We ran HISS on an O vacancy near the interface of amorphous SiO2 on β-Ga2O3(-201) (3.7 Å into the β-Ga2O3 from interface 1, at a site bonded to 3 Ga, Fermi level at the VBM of β-Ga2O3, against O2 molecules) (remark: one site in one model; not checked against measurements) and found that its defect formation energy in charge state 0 is 4.68 eV.
We ran RPBE//rev-vdW-DF2 on C2H5 adsorbed on the Ir(111) surface with 1.9 preadsorbed EtCp ligands per nm² (1.61 nm² cell) (remark: the same calculation in rev-vdW-DF2 missed its lab check on clean surfaces) and found that its formation energy ΔEf with respect to gaseous CH4 and H2 is 1.53 eV.
When CH2 adsorbed on Si-terminated IrSi(011) (axes b < a < c) precovered with 8.9 CH3 per nm² (1.57 nm² cell) is calculated with r2SCAN+rVV10//rev-vdW-DF2 (remark: the same calculation in rev-vdW-DF2 missed its lab check on clean surfaces; the layer has a lower arrangement that the search missed), the formation energy ΔEf with respect to gaseous CH4 and H2 is 1.11 eV and the change in E_ads with respect to the pristine surface (positive = less strongly bound) is 0.51 eV.
We ran RPBE//rev-vdW-DF2 on NH2NH on Rh(211) in the presence of preadsorbed Cp (1.7 × 10¹⁴ cm⁻²) (1.78 nm² cell) (remark: the same calculation in rev-vdW-DF2 missed its lab check on clean surfaces; the search may have missed a lower arrangement of the layer) and found that its formation energy ΔEf with respect to gaseous NH3 and H2 is 1.38 eV.
We ran rev-vdW-DF2 on Ru(Me-amd)(CO)2 adsorbed on Al/Ru-terminated RuAl(110) (Me-amd: N,N'-dimethylacetamidinate) (remark: this method missed its lab check) and found that its reaction energy of formation from solid ruthenium and the gases CH4, NH3, H2O and H2 is 5.39 eV.
We ran DFT (r2SCAN) on interstitial Ga near the a-SiO2/a-InGaZnO4 interface (model 2) (0.5 Å into the amorphous InGaZnO4 from interface 2, bonded to 5 O at charge +3, bonded to 1 In + 3 O at charge +1, Fermi level at the VBM of amorphous InGaZnO4, against α-Ga) (remark: one site in one model; includes a wider rearrangement of the stack; not converged with the cell's size; not checked against measurements) and found that its defect formation energy in charge state +1 is -1.66 eV.
When substitutional Cl on the O site in amorphous In-Ga-O (In:Ga = 1:5) (mean over sites, Fermi level at the conduction band minimum, against ½Cl2 and ½O2) is calculated with hybrid DFT (HSE06) (remark: a learned potential made the glass; not checked against measurements; some of its traps are shallow in r2SCAN, and may ionise in a larger cell), the formation energy in charge state -1 is 3.52 eV.
When a single oxygen vacancy near the interface between (100)-oriented orthorhombic HfO2 and the amorphous SiO2 beneath it (5.9 Å into the amorphous SiO2 from interface 2, at a site bonded to 2 Si, Fermi level at the VBM of orthorhombic HfO2, against O2 molecules) is calculated with DFT (r2SCAN) (remark: one site in one model; not checked against measurements), the defect formation energy in charge state +2 is 3.66 eV, the defect formation energy in charge state +1 is 5.16 eV and the defect formation energy in charge state 0 is 5.21 eV.
We ran rev-vdW-DF2 on acac adsorbed on Al-terminated NiAl(100) (acac: acetylacetonate) (remark: this method missed its lab check) and found that its formation energy referenced to gas-phase CH4, H2O and H2 is 1.73 eV.
When SiH3 on tetragonal MoSi2(112), Si-terminated, precovered with C6H6 (1.8 nm⁻²) (1.65 nm² cell) is calculated with RPBE//rev-vdW-DF2 (remark: the same calculation in rev-vdW-DF2 missed its lab check on clean surfaces; an adsorbed state may be short-lived), the formation energy ΔEf with respect to gaseous SiH4 and H2 is -0.18 eV.
When oxygen vacancy (V_O) close to the interface between amorphous HfO2 and amorphous Al2O3 (5.0 Å into the amorphous Al2O3 from interface 1, at a site bonded to 3 Al, Fermi level at the VBM of amorphous HfO2, against O2 molecules) is calculated with DFT (r2SCAN) (remark: one site in one model; includes a wider rearrangement of the stack; a lower state of another sort isn't counted; not converged with the cell's size; an unsure charge correction; a lower structure may be missing; not checked against measurements), the defect formation energy in charge state +2 is 1.55 eV.
We ran rev-vdW-DF2 on C2H5 adsorbed on Mo(110) precovered with 1.1 PhMe per nm² (1.75 nm² cell) (remark: this method missed its lab check on clean surfaces) and found that its formation energy ΔEf with respect to gaseous CH4 and H2 is 0.50 eV.
When a Ga vacancy near the interface of HfO2 on GaN(0001) (4.2 Å into the GaN from interface 2, the N face, (000-1), of GaN against HfO2, at a site bonded to 4 N, Fermi level at the VBM of GaN, against α-Ga) is calculated with DFT (r2SCAN) (remark: one site in one model; the defect moves or rebonds away from this site; includes a wider rearrangement of the stack; not checked against measurements), the defect formation energy in charge state +3 is 5.38 eV.
We ran RPBE//rev-vdW-DF2 on SiHCl2 adsorbed on Si-terminated NiSi2(111) precovered with 15.6 Ni per nm² (1.15 nm² cell) (remark: the same calculation in rev-vdW-DF2 missed its lab check on clean surfaces) and found that its formation energy referenced to gas-phase HCl, SiH4 and H2 is -2.21 eV and its change in E_ads with respect to the pristine surface (positive = less strongly bound) is -0.57 eV.
We ran hybrid DFT (HSE06) on Hf_In defect near the interface between amorphous HfO2 and the amorphous In3GaZn2O8 beneath it (6.6 Å into the amorphous In3GaZn2O8 from interface 1, at a site bonded to 6 O, Fermi level at the VBM of amorphous In3GaZn2O8, against hcp Hf and tetragonal In) (remark: one site in one model; a hybrid's energy for a metal is a doubtful reference; not checked against measurements) and found that its defect formation energy in charge state +1 is -8.24 eV.
When interstitial hydrogen near the interface between amorphous Al2O3 and the underlying amorphous SiO2 (2.6 Å into the amorphous Al2O3 from interface 1, bonded to 1 O at charge +1, bonded to 2 Al at charge -1, Fermi level at the VBM of amorphous Al2O3, against H2 molecules) is calculated with HISS (remark: one site in one model; not checked against measurements), the defect formation energy in charge state +1 is -3.78 eV.
When an O vacancy holding one H in amorphous In-Si oxide (In:Si = 5:1) (mean over sites, Fermi level at the conduction band minimum, against ½O2 and ½H2) is calculated with HSE06 (relaxed in HSE06) (remark: a learned potential made the glass; not checked against measurements; some of its traps are shallow in r2SCAN, and may ionise in a larger cell; at some sites another trap is over 1 eV lower), the formation energy in charge state -1 is 4.83 eV.
When the oxygen vacancy near the interface between amorphous Al2O3 and SnO(001) (4.9 Å into the amorphous Al2O3 from interface 2, at a site bonded to 3 Al, Fermi level at the VBM of SnO, against O2 molecules) is calculated with HSE06+D3(BJ) (remark: one site in one model; not checked against measurements), the defect formation energy in charge state +1 is 6.86 eV and the defect formation energy in charge state 0 is 6.53 eV.
When CH2 on acac-precovered Ru(0001) (2.5 acac/nm²) (1.59 nm² cell, acac: acetylacetonate) is calculated with optB88-vdW//rev-vdW-DF2 (remark: the same calculation in rev-vdW-DF2 missed its lab check on clean surfaces), the formation energy ΔEf with respect to gaseous CH4 and H2 is 0.71 eV.
We ran HSE06+D3(BJ) on the hydrogen interstitial (H_i) in the vicinity of the monolayer MoS2/a-SiO2 interface (0.4 Å into the monolayer MoS2 from interface 1, bonded to 1 O at charge +1, bonded to 1 H at charge -1, Fermi level at the VBM of monolayer MoS2, against H2 molecules) (remark: one site in one model; includes a wider rearrangement of the stack; its depth differs with its charge; not checked against measurements) and found that its defect formation energy in charge state +1 is -0.32 eV.
We ran r2SCAN+rVV10//rev-vdW-DF2 on CH3CH2C adsorbed on Al/Cu-terminated θ-CuAl2(101) (remark: the same calculation in rev-vdW-DF2 missed its lab check) and found that its formation energy ΔEf with respect to gaseous CH4 and H2 is 3.19 eV.
When the SiH3SiHSiH3 adsorbate on the Si termination of TaSi2(10-12) with an existing CH3 adlayer (7.9 CH3 nm⁻²) (1.53 nm² cell) is calculated with rev-vdW-DF2 (remark: this method missed its lab check on clean surfaces; the surface itself rearranges; the layer rearranges into a higher form than its reference, and a lower one may exist; an adsorbed state may be short-lived; the layer has a lower arrangement that the search missed), the formation energy ΔEf with respect to gaseous SiH4 and H2 is 0.11 eV.
We ran RPBE//rev-vdW-DF2 on CH2CHC adsorbed on the Al-terminated Ni2Al3(10-11) surface (remark: the same calculation in rev-vdW-DF2 missed its lab check) and found that its formation energy ΔEf with respect to gaseous CH4 and H2 is 3.49 eV.
We ran HISS on Zn on Hf's site near the interface of amorphous HfO2 on amorphous InGaZnO4 (0.5 Å into the amorphous HfO2 from interface 2, at a site bonded to 8 O, Fermi level at the VBM of amorphous InGaZnO4, against hcp Zn and hcp Hf) (remark: one site in one model; a hybrid's energy for a metal is a doubtful reference; not checked against measurements) and found that its defect formation energy in charge state -1 is 12.32 eV and its defect formation energy in charge state -2 is 14.54 eV.